Q: What does PBEsol on HSE06 geometries give for Al on Zr's site next to interstitial F in monoclinic ZrO2 (P21/c) (charge -1, spin 1/2, about C1 symmetry, nucleus: Zr with 7 O at 2.09 to 2.29 Å and 1 F at 2.15 Å, 2.21 Å from the atom with the most spin) (remark: this charge is never the stable one)?
A: The ⁹¹Zr quadrupole coupling constant C_Q is -27.1 MHz and the local spin population from Voronoi analysis is -0.010 electrons.